Simulation summary

compound & system & method & remark & FS segregation energy with the solute in its most stable site on either fracture surface, interstitial site in bulk W as zero (negative = bound) [eV] \\
\hline
B-doped Σ9 (114)[1$\bar{1}$0] symmetric tilt grain boundary in bcc W & one solute atom per 0.85 nm² & r2SCAN meta-GGA & not checked against measurements & -3.85 \\